{"formula": "V_N near the interface of SiO2 and Si3N4, with SiO2 on top", "case": "d = 3.6 Å from interface 2 into a-Si3N4, local coordination 3 × Si", "xc": "TASK", "remark": "one site in one model; the glass itself may hold the carrier; the same calculation in HSE06 missed its lab check", "defect level (-1/-2) above EV of a-Si3N4 [eV]": 3.54}